Calculated properties

thermal ALD of TiSi2 on Si-terminated C49-TiSi2(021) (axes a < c < b) from Ti(N(CH3)2)2Cl2, then Si2Cl6, then H2, doses: 10 Pa for 2 s then 100 Pa for 10 s then 100 Pa for 10 s, with 5 s purges by a mean-field microkinetic model on RPBE//rev-vdW-DF2 (worse than guessing on published processes) (remark: this model missed its lab check; growth from the precursor alone may be false; the model has no sink for the precursor's carbon, so any that stays limits growth; no growth of TiSi2; that may be false, as this functional puts deposition too far uphill) → net Si growth per cycle (400 °C) 0.00 atoms/nm², net Ti growth per cycle (400 °C) 0.00 atoms/nm²